Calculated properties

Compound; Space group; Case; Method; Result
TaPt2Al5; I4/mmm; -; r2SCAN+rVV10; N(E) within ~0.2 eV of EF 0.285 states/eV per atom
hexagonal ScHfN; P-6m2; at 5 GPa; LAK; N(E) within ~0.2 eV of EF 0.336 states/eV per atom
cubic Ba2WMoO6; Fm-3m; at 10 GPa; DFT-PBEsol; N(E) within ~0.2 eV of EF 0.372 states/eV per atom
cubic YbPt2; Fd-3m; -; TPSS; N(E) within ~0.2 eV of EF 0.756 states/eV per atom
tetragonal MnInAl2; I4/mmm; -; hybrid DFT (HSE06); "N(E) within ~0.2 eV of EF 0.398 states/eV per atom; degree of spin polarisation around EF -22.72 %; largest atomic spin magnetic moment 4.273 Bohr magnetons"
monoclinic NbWMoSe6; Cm; -; optPBE-vdW; N(E) within ~0.2 eV of EF 0.425 states/eV per atom
orthorhombic Zr2S3Se; Fmm2; at 12 GPa; DFT (r2SCAN); N(E) within ~0.2 eV of EF 0.394 states/eV per atom
monoclinic Ti3MoSi4; Pm; -4.5% biaxial strain parallel to (001), zero out-of-plane strain; DFT (LDA); N(E) within ~0.2 eV of EF 0.522 states/eV per atom
orthorhombic Ti3Sn5; Pmmm; fixed Ti3In5 cell; DFT (r2SCAN); N(E) within ~0.2 eV of EF 0.776 states/eV per atom
monoclinic Ti4PAsSb2; P2/m; -; DFT-PBEsol; N(E) within ~0.2 eV of EF 0.627 states/eV per atom
tetragonal NiAu8; I4/mmm; -1% strain applied along the [100] axis; DFT-PBEsol; "N(E) within ~0.2 eV of EF 0.385 states/eV per atom; energy relative to the unstrained structure 0.378 meV/atom; uniaxial normal stress (compression negative) -0.685 GPa"
orthorhombic Ag3SH2; Immm; fixed Ag3SF2 cell; vdW-DF-cx; N(E) within ~0.2 eV of EF 0.300 states/eV per atom